Computed values

Crystal, System, Theory, Remark, "Theoretical bandgap shift upon doping, measured between the host-like band edges [eV]"
silicon-doped GaAlAs2 (P-4m2) containing 6.8×10²⁰ cm⁻³ of substitutional Si_As (3.12% of that sublattice), "ordered alloy, neutral dopants in a periodic supercell, undoped r2SCAN lattice parameters, without SOC", LAK on r²SCAN geometries, the same calculation in HSE06 missed its lab check, -0.069
Ga-site-doped GaAs (F-43m) with 3.4×10²⁰ B atoms per cm³ (1.56% of that sublattice), "neutral dopants on a regular lattice, r2SCAN cell of the dopant-free crystal, SOC off", r2SCAN meta-GGA, the same calculation in HSE06 missed its lab check, -0.055
AlP (F-43m) with C on 3.12% of the P sites (7.6×10²⁰ cm⁻³), "periodic array of neutral dopants, at the undoped r2SCAN lattice, no spin-orbit coupling", HSE06 on r²SCAN geometries, this method missed its lab check, -0.035
As-site-doped AlAs (F-43m) with 3.4×10²⁰ O atoms per cm³ (1.56% of that sublattice), "neutral impurities periodically arranged on sites of 3m symmetry, undoped crystal's r2SCAN cell dimensions, no spin-orbit interaction", TASK on r²SCAN geometries, not checked against measurements; other states lie between the host-like edges, 0.045